Calculated properties

LDA run on tetragonal Ni6InTe2 (I4mm) finished: net spin moment = 0.00 μB per atom
r²SCAN run on rhombohedral Y9Ga5S21 (R3) finished: net spin moment = 0.00 μB per atom
PBEsol run on SrAuIn (Pnma) finished: net spin moment = 0.00 μB per atom
r²SCAN+rVV10 run on tetragonal SrPb3S4 (P4/mmm) finished: net spin moment = 0.00 μB per atom